Calculated properties

platinum telluride (Pt3Te2) (R32) by PET-OMat-S (machine-learned potential) → atomic volume 21.7 A^3/atom
La2AgIn3 intermetallic (P3m1), P = 1.5 GPa by DFT-r2SCAN → a-axis lattice constant 4.888 Å, lattice constant c 7.876 Å, density 7.439 g/cc, mean nearest-neighbour distance 3.017 Å
ordered SbSeI0.75Cl0.25 (Cm) by r²SCAN+D3(BJ) → effective mass of electrons 0.33 m_0
NaLiIn2Te4 (I-4) by DFT-PBEsol → effective mass of electrons 0.20 m_0